[r2SCAN+rVV10] Si(111), with one H on each top Si atom, etch step (*Si)Si(OH)3 + H2O(g) + H2O(g) → *SiH + H2O(g) + Si(OH)4(g) (H2O breaking the last Si-Si back bond, with a second H2O as the proton's relay; once the site has reacted with 2 H2O), 1.15 nm² cell (remark: its k-points omit Γ, so the gap may be too wide; may include the relief of strain in an etched pit): E_HOMO of the reacted slab (E_vac = 0, any gas product removed) = -5.07 eV, E_LUMO of the reacted slab (E_vac = 0, any gas product removed) = -3.58 eV
[r2SCAN+rVV10] Cl/Si0.5Ge0.5(100)-(2×1) at a coverage of one Cl on each dimer atom, etch step (*Ge)2(*GeCl)SiCl → the surface without it + SiCl2(g) (SiCl2 leaving, with its neighbour's Cl), at the Si that starts bonded to Cl at 2.04, Ge at 2.38, Ge at 2.39 and Ge at 2.46 Å, whose 2.39 Å bond breaks, whose 2.38 Å bond breaks, whose 2.46 Å bond breaks, 1.22 nm² cell (remark: its k-points omit Γ, so the gap may be too wide; one random arrangement of the alloy): slab HOMO energy vs. vacuum before the reaction step = -6.30 eV, E_LUMO − E_vac of the slab before reaction = -4.82 eV
[r2SCAN+rVV10] bare Ge(100) with tilted surface dimers in a p(2×2) arrangement, 1.28 nm² cell: valence band maximum of the slab relative to vacuum = -4.97 eV, E_CBM − E_vac of the slab = -4.65 eV
[r2SCAN+rVV10] α-cristobalite SiO2(101) slab terminated with F at an areal density of 4.9 nm⁻², etch step (*O)3SiF + CHF3(g) → (*O)2SiF2 + *OCHF2 (CHF3 breaking the Si-O back bond), 1.63 nm² cell: slab HOMO energy vs. vacuum before the reaction step = -9.39 eV, E_LUMO − E_vac of the slab before reaction = -2.33 eV, dipole change Δμ per cell along the outward surface normal (TS minus starting surface) = 0.95 e Å
[r2SCAN+rVV10] amorphous-phase HfF4, 1.39 nm² cell (remark: one site of one small amorphous model): valence band maximum of the slab relative to vacuum = -10.42 eV, E_CBM − E_vac of the slab = -3.90 eV
[r2SCAN+rVV10] β-Si3N4(0001) with Cl and NH coverages of 6.0 and 6.0 nm⁻², etch step (*N)2(*NH)SiCl + HCl(g) → (*N)2SiCl2···*NH2 (HCl adding across the Si-N back bond (to *NH)), 1.50 nm² cell (remark: one edge is a state of the slab's back): slab HOMO energy vs. vacuum before the reaction step = -6.42 eV, E_LUMO − E_vac of the slab before reaction = -1.85 eV
[r2SCAN+rVV10] amorphous HfO2 with 6.7×10¹⁴ OH/cm², inhibitor layer of CF3COOH (bound by CF3COOH + OH* → C2O2F3* + H2O), 1.19 nm² cell, 0.8 molecules per nm² (remark: one patch of a glass that a learned potential made): highest occupied level of the slab relative to vacuum = -5.92 eV, conduction-band edge of the slab with respect to the vacuum level = -2.13 eV
[r2SCAN+rVV10] amorphous Al2O3 with 7.2×10¹⁴ OH/cm², full inhibitor layer of chlorotrimethylsilane (bound by SiMe3Cl + H* → SiC3H9* + HCl), 1.11 nm² cell, 2.7 molecules per nm² (remark: one patch of a glass that a learned potential made; the slab has a lower form): highest occupied level of the slab relative to vacuum = -6.35 eV, conduction-band edge of the slab with respect to the vacuum level = -2.04 eV